| formula | system | functional | remark | result |
|---|---|---|---|---|
| a free-standing (101) film of 4 cation layers cut from anatase (I41/amd) TiO2 | 2×1 cell, with 2 NH3 taken up on each face per 39 Å² cell | r2SCAN+rVV10 | not checked against measurements | effective coordination number (ECoN) of cation layer 1, counted from the surface (average of the two surfaces) 5.5; effective coordination number (ECoN) of cation layer 2, counted from the surface (average of the two surfaces) 5.9 |
| unsupported 8-cation-layer (101) slab cleaved from ferroelectric o-HfO2 (Pca21) | uncapped clean surfaces, c-axis polar | r2SCAN+rVV10 | not checked against measurements; it may have no barrier to the lower form; only metastable | cation layer 1 effective coordination number (layers numbered from the +P face) 5.2; cation layer 2 effective coordination number (layers numbered from the +P face) 6.6; cation layer 3 effective coordination number (layers numbered from the +P face) 6.7; cation layer 4 effective coordination number (layers numbered from the +P face) 6.6; cation layer 5 effective coordination number (layers numbered from the +P face) 6.5; cation layer 6 effective coordination number (layers numbered from the +P face) 6.5 |
| a free-standing (001) film of 6 cation layers cut from polar orthorhombic (Pca21) Hf0.5Zr0.5O2 | polar axis c, Hf and Zr in alternate planes, with 1 HCl taken up on each face per 26 Å² cell, faces named by its polarization as cut | r2SCAN+rVV10 | not checked against measurements; the film left that phase as it relaxed, and what it became depends on the search | cation layer 1 effective coordination number (layers numbered from the +P face) 5.8; cation layer 2 effective coordination number (layers numbered from the +P face) 6.7; cation layer 3 effective coordination number (layers numbered from the +P face) 6.8; cation layer 4 effective coordination number (layers numbered from the +P face) 6.8; cation layer 5 effective coordination number (layers numbered from the +P face) 6.7; cation layer 6 effective coordination number (layers numbered from the +P face) 5.8 |
| substrate-free ZrO2 film 6 cation layers thick, cut parallel to the (100) plane of the monoclinic P21/c crystal | -3% in-plane biaxial strain, unpassivated | r2SCAN+rVV10 | not checked against measurements | effective coordination number (ECoN) of cation layer 1, counted from the surface (average of the two surfaces) 5.5; effective coordination number (ECoN) of cation layer 2, counted from the surface (average of the two surfaces) 6.8; effective coordination number (ECoN) of cation layer 3, counted from the surface (average of the two surfaces) 6.8 |